First-principles data

formula & space group & system & functional & remark & result & observed \\
\hline
δ2-molybdenum mononitride & - & ε_[0001] = +1.2%, uniaxial & r2SCAN & - & DOS within ~0.2 eV of E$_F$ 0.466 states/eV per atom; Fermi velocity averaged over the Fermi surface 7.056 10⁵ m/s & - \\
ReSSe & P-3m1 & - & vdW-DF-cx & - & incompressibility 56 GPa & - \\
trigonal tellurium & - & under uniaxial strain of +2% in the [1-100] direction, other dimensions fixed & LDA & - & E$_{strain}$ 2.138 meV per atom; uniaxial stress (tension positive) 1.048 GPa & - \\
LaNi3Pb2 & P6/mmm & - & r2SCAN & - & DOS within ~0.2 eV of E$_F$ 1.038 states/eV per atom & - \\
KTiOSe & Pmm2, orthorhombic & - & vdW-DF2 & doubtful: it includes the strain energy of another functional's geometry & formation energy from the elements -1.85 eV atom⁻¹ & - \\
ZrMo$_2$ Laves phase & - & +0.8% (001) biaxial strain & PET-OMat-S (machine-learned potential) & - & E$_{strain}$ 1.607 meV per atom; mean biaxial stress (tension positive) 1.723 GPa & - \\
Fe (iron) & I4/mmm, tetragonal & - & LDA & - & DOS within ~0.4 eV of E$_F$ 1.417 states/eV per atom; maximum site-projected spin moment 1.283 μB & Fe (fcc, Fm-3m): ordered moment 0.7 μB (for Fe, metastable fcc phase) \\
Au$_6$CTe & P-6m2, hexagonal & - & PBE+rVV10L & - & DOS within ~0.2 eV of E$_F$ 0.403 states/eV per atom & - \\
PtMo$_3$Se$_5$Te$_3$ & P3m1, trigonal & - & MS2 & doubtful: it includes the strain energy of another functional's geometry & formation energy from the elements -0.38 eV atom⁻¹ & - \\
GaB$_2$AsSb$_2$ & Imm2, orthorhombic & - & PET-OMAD-S+D3(BJ) (machine-learned potential) & - & frequency of the lowest Γ-point optical mode (negative values denote imaginary frequencies) 86.57 cm⁻¹ & - \\
NiPt2 & Fm-3m & - & PBEsol & - & DOS within ~0.2 eV of E$_F$ 1.365 states/eV per atom; Fermi velocity averaged over the Fermi surface 2.174 10⁵ m/s; spin polarization near the Fermi level -31.68 %; maximum site-projected spin moment 0.818 μB; free-carrier plasma energy averaged over all directions 4.246 eV; directionally averaged resistivity–mean free path product 8.169 10⁻¹⁶ Ω m² & - \\
hexagonal barium chloride & - & - & PBE+D3(BJ) & - & G$_H$ 15.24 GPa; Young's modulus E in the Hill approximation 40.09 GPa; elastic stiffness constant C$_{11}$ 57.45 GPa; elastic stiffness constant C$_{12}$ 30.64 GPa; elastic stiffness constant C$_{13}$ 24.89 GPa & - \\
Al$_2$NP & P-6m2, hexagonal & - & vdW-DF-cx & without LO-TO splitting & highest-frequency Γ mode without LO–TO splitting 738 cm⁻¹ & - \\
ordered Ta$_{0.5}$Nb$_{0.5}$C & P-6, hexagonal & - & SevenNet-0 (machine-learned potential) & without LO-TO splitting & highest-frequency Γ mode without LO–TO splitting 736 cm⁻¹ & - \\
PbRuO$_3$ & Pm-3m, cubic & at a pressure of 10 GPa & r2SCAN & - & net magnetic moment μ 0.41 μB per atom & - \\
C14 Laves phase NbFe2 & P63/mmc & +2% biaxial strain in the (0001) plane & WC & - & DOS within ~0.4 eV of E$_F$ 1.412 states/eV per atom; spin polarization near the Fermi level -5.45 %; maximum site-projected spin moment 1.394 μB & - \\
L11 NiCu & - & at a pressure of 6 GPa & rev-vdW-DF2 & - & calculated band gap 0.00 eV & - \\
YScGaN$_3$ & P3m1, trigonal & - & PET-OMat-S (machine-learned potential) & - & G$_H$ 53.72 GPa; Young's modulus E in the Hill approximation 146.2 GPa; elastic stiffness constant C$_{11}$ 311.3 GPa; elastic stiffness constant C$_{12}$ 133.8 GPa; elastic stiffness constant C$_{13}$ 83.64 GPa; elastic stiffness constant C$_{33}$ 343.7 GPa & - \\
In$_6$Te$_7$ & P2$_1$/m, monoclinic & - & PET-OMAD-S (machine-learned potential) & - & frequency of the lowest Γ-point optical mode (negative values denote imaginary frequencies) 18.82 cm⁻¹ & - \\
AlB2N3 & Imm2 & +0.75% shear strain between [010] and [001] & GW (G₀W₀@PBEsol) & - & calculated band gap 4.51 eV & - \\
YAlN2 & P-6m2 & - & r2SCAN & - & frequency of the lowest Γ-point optical mode (negative values denote imaginary frequencies) -369.5 cm⁻¹ & - \\
Ca$_4$ZnO$_5$ & I4/mmm, tetragonal & - & LDA & - & formation energy from the elements -2.88 eV atom⁻¹ & - \\
CuSnZn$_2$O$_4$ & C2/m, monoclinic & +0.75% (001) biaxial strain & PBE & - & a 11.84 Å; lattice constant b 3.324 Å; cell length c 6.316 Å; D$_{calc}$ 5.826 g cm⁻³; mean nearest-neighbour distance 1.957 Å; shortest Sn–neighbor distance in the first coordination shell 2.126 Å & - \\
κ-Fe3AlC & Pm-3m & - & PBE & - & net magnetic moment μ 0.56 μB per atom & - \\